First-principles data

1. gas-phase reaction Ni(CO)3(CNMe) → Ni(CO)3 + CNMe, CNMe: methyl isocyanide: a collision-limit estimate on CCSD(T)//PBE0-D3(BJ) (remark: not checked against measurements) upper-limit estimate of log10(k_∞ / s⁻¹) at T = 200 °C 2.0
2. gas-phase reaction Cr(Me-amd)3 → Cr(Me-amd)2 + Me-amd, Me-amd: N,N'-dimethylacetamidinato: a collision-limit estimate on ωB97M-V//PBE0-D3(BJ) (remark: not checked against measurements) upper-limit estimate of log10(k_∞ / s⁻¹) at T = 200 °C -10.3, upper-limit estimate of log10(k_∞ / s⁻¹) at T = 300 °C -5.0, upper-limit estimate of log10(k_∞ / s⁻¹) at T = 400 °C -1.3
3. gas-phase reaction Hf(nPr)(OMe)3 → Hf(OMe)3 + nPr: a collision-limit estimate on ωB97M-V//PBE0-D3(BJ) (remark: not checked against measurements) upper-limit estimate of log10(k_∞ / s⁻¹) at T = 200 °C -13.4, upper-limit estimate of log10(k_∞ / s⁻¹) at T = 300 °C -7.4, upper-limit estimate of log10(k_∞ / s⁻¹) at T = 400 °C -3.3
4. the gas-phase reaction In(C5Me5) → In + C5Me5: a collision-limit estimate on PBE0-D3(BJ) (remark: not checked against measurements; spin-orbit coupling is treated only roughly) upper-limit estimate of log10(k_∞ / s⁻¹) at T = 200 °C -12.3, upper-limit estimate of log10(k_∞ / s⁻¹) at T = 300 °C -7.2, upper-limit estimate of log10(k_∞ / s⁻¹) at T = 400 °C -3.7
5. gas-phase reaction ZnCpMe → ZnMe + Cp: a collision-limit estimate on ωB97M-V//PBE0-D3(BJ) (remark: not checked against measurements; unsure, as CCSD(T) disagrees) upper-limit estimate of log10(k_∞ / s⁻¹) at T = 200 °C -14.3, upper-limit estimate of log10(k_∞ / s⁻¹) at T = 300 °C -8.5, upper-limit estimate of log10(k_∞ / s⁻¹) at T = 400 °C -4.3
6. gas-phase reaction Rh(C5Me5)(CO)2 → Rh(CO)2 + C5Me5: a collision-limit estimate on CCSD(T)//PBE0-D3(BJ) (remark: not checked against measurements) upper-limit estimate of log10(k_∞ / s⁻¹) at T = 200 °C -22.9, upper-limit estimate of log10(k_∞ / s⁻¹) at T = 300 °C -15.3, upper-limit estimate of log10(k_∞ / s⁻¹) at T = 400 °C -10.1
7. the gas-phase reaction WMeF5 → WF5 + Me: a collision-limit estimate on PBE0-D3(BJ) (remark: not checked against measurements) upper-limit estimate of log10(k_∞ / s⁻¹) at T = 200 °C -2.7, upper-limit estimate of log10(k_∞ / s⁻¹) at T = 300 °C 1.0
8. the gas-phase reaction [B(SiH3)3]2 → 2 B(SiH3)3: a collision-limit estimate on PBE0-D3(BJ) (remark: not checked against measurements) upper-limit estimate of log10(k_∞ / s⁻¹) at T = 200 °C -7.9, upper-limit estimate of log10(k_∞ / s⁻¹) at T = 300 °C -3.1, upper-limit estimate of log10(k_∞ / s⁻¹) at T = 400 °C 0.3
9. gas-phase reaction Re(CF3)(CO)5 → Re(CF3)(CO)4 + CO: a collision-limit estimate on ωB97M(2)//PBE0-D3(BJ) (remark: not checked against measurements) upper-limit estimate of log10(k_∞ / s⁻¹) at T = 200 °C -1.3, upper-limit estimate of log10(k_∞ / s⁻¹) at T = 300 °C 2.1, upper-limit estimate of log10(k_∞ / s⁻¹) at T = 400 °C 4.5
10. the gas-phase reaction GaMe2(CH2tBu) → GaMe2 + CH2tBu: a collision-limit estimate on PBE0-D3(BJ) (remark: not checked against measurements) upper-limit estimate of log10(k_∞ / s⁻¹) at T = 400 °C -2.7
11. gas-phase reaction [In(NMe2)3]2 → 2 In(NMe2)3: a collision-limit estimate on PBE0-D3(BJ) (remark: not checked against measurements) upper-limit estimate of log10(k_∞ / s⁻¹) at T = 200 °C -1.2, upper-limit estimate of log10(k_∞ / s⁻¹) at T = 300 °C 2.4, upper-limit estimate of log10(k_∞ / s⁻¹) at T = 400 °C 4.9
12. gas-phase reaction HfBr(OMe)3 → Hf(OMe)3 + Br: a collision-limit estimate on ωB97M-V//PBE0-D3(BJ) (remark: not checked against measurements) upper-limit estimate of log10(k_∞ / s⁻¹) at T = 200 °C -31.6, upper-limit estimate of log10(k_∞ / s⁻¹) at T = 300 °C -23.0, upper-limit estimate of log10(k_∞ / s⁻¹) at T = 400 °C -16.9
13. the gas-phase reaction HfF(OMe)3 → HfF(OMe)2 + OMe: a collision-limit estimate on PBE0-D3(BJ) (remark: not checked against measurements) upper-limit estimate of log10(k_∞ / s⁻¹) at T = 200 °C -32.2, upper-limit estimate of log10(k_∞ / s⁻¹) at T = 300 °C -23.1, upper-limit estimate of log10(k_∞ / s⁻¹) at T = 400 °C -16.7
14. gas-phase reaction Y(SiH3)Cl2 → YCl2 + SiH3: a collision-limit estimate on r2SCAN-D4//PBE0-D3(BJ) (remark: not checked against measurements) upper-limit estimate of log10(k_∞ / s⁻¹) at T = 400 °C 0.0
15. the gas-phase reaction BF3(py) → BF3 + pyridine, py: pyridine: a collision-limit estimate on r2SCAN-D4//PBE0-D3(BJ) (remark: not checked against measurements) upper-limit estimate of log10(k_∞ / s⁻¹) at T = 200 °C 6.8, upper-limit estimate of log10(k_∞ / s⁻¹) at T = 300 °C 8.8, upper-limit estimate of log10(k_∞ / s⁻¹) at T = 400 °C 10.1
16. the gas-phase reaction RuH2(PF3)4 → RuH(PF3)4 + H: a collision-limit estimate on r2SCAN-D4//PBE0-D3(BJ) (remark: not checked against measurements) upper-limit estimate of log10(k_∞ / s⁻¹) at T = 200 °C -17.0, upper-limit estimate of log10(k_∞ / s⁻¹) at T = 300 °C -11.1, upper-limit estimate of log10(k_∞ / s⁻¹) at T = 400 °C -6.9
17. gas-phase reaction TiH(OMe)3 → Ti(OMe)3 + H: a collision-limit estimate on CCSD(T)//PBE0-D3(BJ) (remark: not checked against measurements) upper-limit estimate of log10(k_∞ / s⁻¹) at T = 200 °C -10.9, upper-limit estimate of log10(k_∞ / s⁻¹) at T = 300 °C -6.0, upper-limit estimate of log10(k_∞ / s⁻¹) at T = 400 °C -2.5
18. gas-phase reaction Ti(NH2)(OMe)3 → Ti(OMe)3 + NH2: a collision-limit estimate on PBE0-D3(BJ) (remark: not checked against measurements) upper-limit estimate of log10(k_∞ / s⁻¹) at T = 200 °C -17.2, upper-limit estimate of log10(k_∞ / s⁻¹) at T = 300 °C -11.0, upper-limit estimate of log10(k_∞ / s⁻¹) at T = 400 °C -6.6
19. gas-phase reaction InH2(SiH3) → InH2 + SiH3: a collision-limit estimate on r2SCAN-D4//PBE0-D3(BJ) (remark: not checked against measurements) upper-limit estimate of log10(k_∞ / s⁻¹) at T = 200 °C -9.8, upper-limit estimate of log10(k_∞ / s⁻¹) at T = 300 °C -5.2, upper-limit estimate of log10(k_∞ / s⁻¹) at T = 400 °C -1.9
20. the gas-phase reaction Mo(PF3)5 → Mo(PF3)4 + PF3: a collision-limit estimate on r2SCAN-D4//PBE0-D3(BJ) (remark: not checked against measurements) upper-limit estimate of log10(k_∞ / s⁻¹) at T = 200 °C 0.4, upper-limit estimate of log10(k_∞ / s⁻¹) at T = 300 °C 3.6, upper-limit estimate of log10(k_∞ / s⁻¹) at T = 400 °C 5.9
21. gas-phase reaction HfEt(OMe)3 → Hf(OMe)3 + Et: a collision-limit estimate on r2SCAN-D4//PBE0-D3(BJ) (remark: not checked against measurements) upper-limit estimate of log10(k_∞ / s⁻¹) at T = 200 °C -9.9, upper-limit estimate of log10(k_∞ / s⁻¹) at T = 300 °C -4.7, upper-limit estimate of log10(k_∞ / s⁻¹) at T = 400 °C -1.0